1. Hf4AlC2Sb [P-6m2]: mBEEF near-Fermi-level density of states (DOS, window half-width ≈ 0.4 eV) 0.358 states/eV per atom
2. Hf3P [I-4], Ti on the Hf site (Ti(Hf)) (14-fold site), 8.33% Ti doping: r2SCAN+SOC near-Fermi-level density of states (DOS, window half-width ≈ 0.4 eV) 0.644 states/eV per atom